Calculations on Te_Si at a triple Shockley stacking fault (3SSF) of type (5,3) on (0001) in SiC (silicon carbide) (space group P6_3mc, No. 186) (4H, Zhdanov notation read toward the Si face, charge state 0, relative to the same defect on the bulk cubic site) with PBEsol on rescaled r2SCAN geometries (VASP) (remark: not checked against measurements) yield a site energy (0.9 Å from the fault's middle towards the anion face, in cubic stacking) of -0.315 eV, a site energy (1.6 Å from the fault's middle towards the cation face, in hexagonal stacking) of -0.164 eV and a site energy (3.5 Å from the fault's middle towards the anion face, in cubic stacking) of -0.409 eV.

With r2SCAN (VASP), we obtain for the Li interstitial at a (110) APB in GaSb (gallium antimonide) (space group F-43m, No. 216) (q = +1, with respect to the lowest-energy site in the bulk) (remark: not checked against measurements) a site energy (0.0 Å from the fault's middle, beside 2 Ga and 4 Sb) of 0.386 eV, a site energy (1.0 Å from the fault's middle, beside 1 Ga and 3 Sb) of 0.037 eV, a site energy (1.1 Å from the fault's middle, beside 3 Ga and 1 Sb) of 0.011 eV, a site energy (3.2 Å from the fault's middle, beside 4 Ga and 6 Sb) of -0.043 eV, a site energy (3.3 Å from the fault's middle, beside 4 Sb) of 0.212 eV and a site energy (5.4 Å from the fault's middle, beside 4 Sb) of 0.081 eV.

Calculations on nitrogen on a selenium site at an I2-type (0001) stacking fault in CdSe (cadmium selenide) (space group P6_3mc, No. 186) (q = -1, with respect to the same defect in the bulk on the polar fault's low-energy side) with PBEsol on rescaled r2SCAN geometries (VASP) (remark: not checked against measurements; uncertain by about 0.01 eV from the potential step across the fault) yield a site energy (0.4 Å from the fault's middle towards the anion face, in cubic stacking) of 0.025 eV and a site energy (3.1 Å from the fault's middle towards the cation face, in cubic stacking) of 0.009 eV.

With PBEsol on rescaled r2SCAN geometries (VASP), we obtain for Li in an interstitial site at the intrinsic (111) stacking fault in InSb (indium antimonide) (space group F-43m, No. 216) (net charge +1, measured from its minimum-energy bulk position on whichever side of the polar fault is lower in energy) (remark: not checked against measurements; uncertain by about 0.005 eV from the potential step across the fault) a site energy (1.6 Å from the fault's middle towards the anion face, beside 3 Sb) of 0.057 eV and a site energy (5.2 Å from the fault's middle towards the anion face, beside 4 Sb) of -0.006 eV.

Calculations on interstitial sodium at a coherent (111) twin boundary in BP (boron phosphide) (space group F-43m, No. 216) (rotation twin, charge state +1, relative to its most stable bulk site on the lower-energy side of the polar boundary) with r2SCAN (VASP) (remark: not checked against measurements; uncertain by about 0.005 eV from the potential step across the fault) yield a site energy (0.1 Å from the fault's middle towards the anion face, beside 3 B and 3 P) of -1.002 eV, a site energy (2.3 Å from the fault's middle towards the cation face, beside 4 B) of 0.039 eV, a site energy (2.3 Å from the fault's middle towards the anion face, beside 4 P and 6 B) of 0.920 eV, a site energy (3.0 Å from the fault's middle towards the anion face, beside 4 B) of 0.006 eV, a site energy (3.0 Å from the fault's middle towards the cation face, beside 4 P and 6 B) of 0.955 eV and a site energy (4.9 Å from the fault's middle towards the anion face, beside 4 P and 6 B) of 0.918 eV.

Calculations on interstitial O at the intrinsic stacking fault on (111) in Au (space group Fm-3m) (relative to its lowest site in the bulk) with RPBE on rescaled r2SCAN geometries (VASP) (remark: not checked against measurements) yield a site energy (3.0 Å from the fault's middle, beside 4 Au) of -0.015 eV.

With PBEsol on rescaled r2SCAN geometries (VASP), we obtain for interstitial O at the coherent twin boundary on (111) in Ge (space group Fd-3m) (charge 0, relative to its lowest site in the bulk) (remark: not checked against measurements) a site energy (0.0 Å from the fault's middle, beside 2 Ge) of -0.093 eV.

Calculations on Pb solute atom at an Ag lattice site, coherent TB on (111), in Ag (silver) (space group Fm-3m, No. 225) (relative to the bulk site) with PBEsol on rescaled r2SCAN geometries (VASP) (remark: not checked against measurements) yield a site energy (0.0 Å from the fault's middle, in hexagonal stacking) of -0.034 eV and a site energy (2.4 Å from the fault's middle, in cubic stacking) of -0.020 eV.